According to r²SCAN+rVV10, cubic SnTe has a formation energy from the elements of -0.29 eV per atom. In experiments on SnTe (Fm-3m), the formation enthalpy is -61.2 kJ/mol (NaCl structure (B1), 298 K).

According to r2SCAN meta-GGA, Ti2NbSi in P4_2/n has a formation energy from the elements of -0.54 eV per atom.

According to r²SCAN+rVV10, In2GeBi2 in P-1 has a formation energy from the elements of 0.11 eV per atom.

At the r2SCAN meta-GGA level, La3Al2Ge2 in Immm (ISPIN = 1) shows a formation energy from the elements of -0.79 eV per atom.

At the BEEF-vdW level, MoFeP in Pnma shows a formation energy from the elements of -0.55 eV per atom.

According to r2SCAN meta-GGA, SrAg3F6 in Cmmm has a formation energy from the elements of -2.09 eV per atom.

At the r²SCAN+rVV10 level, NaCo(SO4)2 in C2/m (ISPIN = 1) shows a formation energy from the elements of -1.57 eV per atom.

According to r²SCANh, PbZrO4 in P2/c has a formation energy from the elements of -2.32 eV per atom.

At the r²SCAN+rVV10 level, LaNiAs2 in P4/nmm shows a formation energy from the elements of -1.01 eV per atom.

According to r²SCAN+U, Ni3O4 in Cmmm has a formation energy from the elements of -1.06 eV per atom.

According to r²SCAN+U, Sr2CuF6 in Cmce has a formation energy from the elements of -3.44 eV per atom.

According to r2SCAN meta-GGA, 6H hexagonal perovskite Ba3Cr2MoO9 has a formation energy from the elements of -2.78 eV per atom.

According to r2SCAN meta-GGA, Li3FeO3 in Pnma has a formation energy from the elements of -1.94 eV per atom.

According to r2SCAN meta-GGA, La5AsS4 in Immm has a formation energy from the elements of -2.32 eV per atom.

According to r²SCAN+rVV10, AgBiTe2 in R-3m has a formation energy from the elements of -0.18 eV per atom.

At the r²SCAN+rVV10 level, Fe2AuGaTe4 in I-42m shows a formation energy from the elements of -0.09 eV per atom.

At the HSE06 hybrid DFT level, wolframite InTaO4 shows a formation energy from the elements of -2.45 eV per atom.

According to r2SCAN meta-GGA, Fe2TaAl in P4/mmm has a formation energy from the elements of -0.19 eV per atom.

According to DFT (PBEsol), Pt2Si3 in P6_3/mmc has a formation energy from the elements of -0.59 eV per atom.

According to DFT (PBEsol), HfZrC in Imma has a formation energy from the elements of -0.71 eV per atom.

At the r2SCAN meta-GGA level, Sc4CS3 in I4/mmm shows a formation energy from the elements of -1.79 eV per atom.

According to r2SCAN meta-GGA, Cu2InBS4 in I-4 has a formation energy from the elements of -0.52 eV per atom.

At the DFT (PBEsol) level, YCr2B6 in Immm shows a formation energy from the elements of -0.62 eV per atom.

At the r²SCAN+U+rVV10 level, CrVO4-type VPO4 in Cmcm shows a formation energy from the elements of -2.56 eV per atom.

According to r²SCAN+U, BaMnF4 in Cmc2_1 has a formation energy from the elements of -3.58 eV per atom.

At the r2SCAN meta-GGA level, BeAlH5 in P2_1 shows a formation energy from the elements of -0.07 eV per atom.

According to DFT (PBEsol), TaAu4 in I4/mmm has a formation energy from the elements of -0.08 eV per atom.

At the r²SCAN+rVV10 level, Ba2SiSe4 in P2_1/m shows a formation energy from the elements of -1.72 eV per atom.

According to r2SCAN meta-GGA, YFe2Al2B in P4/mmm has a formation energy from the elements of -0.35 eV per atom.

At the r2SCAN meta-GGA level, PaPd2Sn in Fm-3m shows a formation energy from the elements of -0.62 eV per atom.

At the r2SCAN meta-GGA level, Ti2CrRh in Fm-3m shows a formation energy from the elements of -0.41 eV per atom.

According to r²SCAN+rVV10, Pd2S3 in Pmmn has a formation energy from the elements of -0.31 eV per atom.